DFT results

| crystal | system | functional | remark | electric field across the film thickness (negative when opposing the polarisation) [MV/cm] |
|---|---|---|---|---|
| a shorted capacitor of polar (Pca21) Hf0.5Zr0.5O2 (001) between VO2-ended SrVO3(001) electrodes | 8 cation planes thick, ordered alloy, cubic perovskite SrVO3 strained to fit the film, abrupt single-domain model, polarization counted from cubic fluorite | LDA on r²SCAN+rVV10 geometries | not checked against measurements; the electrode is strained by up to 6.8%; an electrode reconstructed; sensitive to spin | 0.4 |